DFT results

ωB97M-V//r2SCAN+rVV10 run on α-Al2O3 (0001), clean surface, reaction AlCl3(PMe3)* + 3 H* (on O) → Al vacancy holding 3 H + AlCl3(PMe3)(g) at a top Al atom (originally bonded to 3 O), surface unit cell of 1.37 nm² (remark: not checked against measurements; a state may be metastable) finished: desorption energy of the etch product = 2.94 eV
RPBE//r2SCAN+rVV10 run on β-ZrF4(100), reaction Zr(TMEDA)* + 4 F* → Zr vacancy + ZrF4(TMEDA)(g) (TMEDA = tetramethylethylenediamine) at a top Zr atom (originally bonded to 6 F), 1.54 nm² cell (remark: not checked against measurements) finished: desorption energy of the etch product = -0.64 eV
rev-vdW-DF2//r2SCAN+rVV10 run on non-crystalline AlF3, reaction Al(hfac)3* → Al vacancy + Al(hfac)3(g) at a top Al atom (originally bonded to 5 F), surface unit cell of 1.39 nm² (remark: not checked against measurements; a state may be metastable; crowded by its periodic images; one site of one small amorphous model) finished: desorption energy of the etch product = 2.13 eV
r2SCAN+rVV10 run on HfF4(100) + 1 HfF4 unit, reaction Hf(CH3)3* + F* → HfF(CH3)3(g) at the added Hf atom (originally bonded to 6 F), surface unit cell of 1.52 nm² (remark: not checked against measurements) finished: desorption energy of the etch product = 1.79 eV
RPBE//r2SCAN+rVV10 run on fluorinated monoclinic ZrO2(-111) surface at a F coverage of 18.0 nm⁻², reaction ZrBr2* + 2 F* → Zr vacancy + ZrF2Br2(g) at a top Zr atom (originally bonded to already come out onto the surface, 6.4 Å from its site, and has 6 F), reconstructed surface, 1.33 nm² cell (remark: not checked against measurements; the surface has many rebuilt forms, and lower ones may exist; the surface is metastable, as it has a lower form) finished: desorption energy of the etch product = 0.64 eV
r2SCAN+rVV10 run on fluorinated β-phase Ga2O3(010) with 11.6 F per square nanometre, reaction Ga(SCH3)2* + F* → Ga vacancy + GaF(SCH3)2(g) at a top Ga atom (originally bonded to 3 F and 2 O), surface unit cell of 1.37 nm² (remark: not checked against measurements; a state may be metastable; the surface is metastable, as it has a lower form) finished: desorption energy of the etch product = 5.56 eV
ωB97M-V//r2SCAN+rVV10 run on InF3(01-12), reaction In* + 3 F* → In vacancy + InF3(g) at a top In atom (originally bonded to 6 F), 1.17 nm² cell (remark: not checked against measurements) finished: desorption energy of the etch product = 4.89 eV
ωB97M-V//r2SCAN+rVV10 run on non-crystalline HfF4, reaction Hf(py)2* + 4 F* → Hf vacancy + HfF4(py)2(g) (py = pyridine) at a top Hf atom (originally bonded to 6 F), surface unit cell of 1.39 nm² (remark: not checked against measurements; a state may be metastable; one site of one small amorphous model) finished: desorption energy of the etch product = 3.66 eV